DFT results

| Compound | Symmetry | Case | Theory | Mean bond length at the Ti site for 6-fold coordination [Å] | Mean bond length at the Ru site for 6-fold coordination [Å] |
|---|---|---|---|---|---|
| monoclinic RuTiZrHfN4 | P2/m | superlattice with 1/1 periodicity | r²SCAN | 2.199 | 2.198 |